{"formula": "Pb₂ScTaO₆", "sg": "Pmm2", "case": "Cl replacing O (Cl(O)) (site 3 of 5), 8.33% Cl", "xc": "HSE06", "remark": "doubtful", "net magnetic moment of the simulation cell (spin only) [μB]": 0.000, "maximum spin magnetic moment on a single atom [μB]": 0.000}
{"formula": "ordered K₀.₅Na₀.₅TlBr₂", "sg": "P2/m", "case": "Cd replacing Tl (Cd(Tl)) (site 1 of 2), 1 in 8", "xc": "r²SCAN", "net magnetic moment of the simulation cell (spin only) [μB]": 0.998, "maximum spin magnetic moment on a single atom [μB]": 0.324}
{"formula": "RhPtCu2", "sg": "Cm", "case": "Fe substituting for Pt, 1 in 9", "xc": "r²SCAN", "remark": "doubtful", "net magnetic moment of the simulation cell (spin only) [μB]": 7.524}
{"formula": "RbScIn₂Cl₆", "sg": "R3", "case": "neutral Cl self-interstitial (Clᵢ), 30-atom cell", "xc": "LDA", "remark": "doubtful", "net magnetic moment of the simulation cell (spin only) [μB]": 0.068, "maximum spin magnetic moment on a single atom [μB]": 0.022}
{"formula": "cinnabar-type HgO", "case": "Au replacing Hg (Au(Hg)), 1 in 12", "xc": "r²SCAN+D3(BJ)-ATM", "net magnetic moment of the simulation cell (spin only) [μB]": 1, "maximum spin magnetic moment on a single atom [μB]": 0.318}
{"formula": "antiperovskite Sr₃SnO", "sg": "Pm3̄m", "case": "S replacing Sn (S(Sn)), 1 in 8", "xc": "HSEsol", "net magnetic moment of the simulation cell (spin only) [μB]": 1.996, "maximum spin magnetic moment on a single atom [μB]": 0.024}
{"formula": "Ca₂LaRuO₆", "sg": "R3̄", "case": "Ir replacing Ru (Ir(Ru)), 1 in 4", "xc": "LDA", "remark": "doubtful: the moment doesn't fit the electron count, so bands are partly filled on this k-mesh", "net magnetic moment of the simulation cell (spin only) [μB]": 6.356, "maximum spin magnetic moment on a single atom [μB]": 1.773}
{"formula": "Ag₂Cr₃TaS₈", "sg": "P2/m", "case": "neutral S-site vacancy (V(S)) (next to 2 Ag and 3 Cr), 28-atom cell", "xc": "r²SCAN", "remark": "not the ground state", "net magnetic moment of the simulation cell (spin only) [μB]": 18, "maximum spin magnetic moment on a single atom [μB]": 2.903}